We ran ωB97X-D3(BJ) on gaseous Sb(CF3)2⁺ (singlet, rearranged, cation of: bis(trifluoromethyl)antimony) and found that its zero-point vibrational energy is 0.722 eV.
When one Ca adatom on free-standing monolayer 1H-MoS2 with a 21.8° pentagon-heptagon tilt boundary containing S-S bonds is calculated with RPBE on r2SCAN+rVV10 geometries (remark: the same calculation in r2SCAN+rVV10 missed its lab check), the E_bind at the most favourable binding site, free-atom reference, positive when bound is 3.15 eV, the energy at the top of the pass-through barrier, relative to the atom far from the sheet is -0.07 eV, the energy relative to an adatom on the pristine sheet at its deepest site is -2.40 eV and the transition-state energy for passing through the sheet, relative to an adatom on the pristine sheet is 0.68 eV.
When the reaction H* + H* → H2(g) (recombinative desorption) at the two atoms of one dimer (Ge-H and Ge-H) on H-covered Si(001)-2×1, with its top layer of Ge (surface supercell of 2.36 nm²) is calculated with ωB97M-V//r2SCAN+rVV10 with a CCSD(T) cluster correction (remark: not checked against measurements), the energy change of reaction, final state = separated products is 1.60 eV, the reaction energy with products still adsorbed is 1.53 eV and the desorption energy of the gaseous product is 0.07 eV.
We ran r2SCAN with HSE06 band edges on Ti in an interstitial position (Ti_i) in ordered Ga0.125Al0.875N in Cm, monoclinic (ordered alloy) (remark: a lower state may be missing; an unsure finite-size correction) and found that its zero-phonon transition energy for electron capture by the q = +3 defect is 3.05 eV, its Franck–Condon shift for electron capture at charge +3 is 0.93 eV and its FWHM at room temperature of the luminescence from electron capture by a centre of charge +3 is 0.65 eV.